Simulation summary

Q: What does r2SCAN+D3(BJ) give for a freestanding sheet of delta-GaSe (P63mc, #186) (1 monolayer) (remark: doubtful: it includes the strain energy of another functional's geometry)?
A: The formation energy is -0.64 eV per atom.

Task: estimate the GGA-PBE result for LaBiAl2O6 (I-42m, #121).
Answer: formation energy -2.69 eV per atom